Simulation summary

optB88-vdW//rev-vdW-DF2 gives an adlayer of atomic Si on Si/Ti-terminated C54-TiSi2(131) (axes a < b < c) (1.11 nm² cell) (remark: not checked against measurements; lies above a mixture of thinner and denser layers in rev-vdW-DF2) a mean reaction energy per adsorbate for forming the adlayer from SiH4(g) and H2(g), at 3.6 nm⁻² of -0.46 eV and a mean reaction energy per adsorbate for forming the adlayer from SiH4(g) and H2(g), at 5.4 nm⁻² of -0.34 eV.
r2SCAN meta-GGA predicts that an O atom (bonded to 1 In, 1 Ga and 1 Zn; 2.78 Å from the defect) at an O vacancy holding two H (charge +2; as one H on metal and a hydroxyl; the missing O was bonded to 2 Ga and 2 Zn; nearest metals Ga at 1.8 Å, Ga at 1.9 Å, Zn at 2.6 Å, Zn at 3.4 Å and Zn at 3.6 Å) in low-density a-InGaZnO4 (ρ = 5.24 g/cm³) (remark: such values missed their lab check; a learned potential made the glass; includes a lasting rearrangement of the glass) has a C_Q(¹⁷O) of -5.36 MHz and an electric-field-gradient (EFG) asymmetry η of 0.84.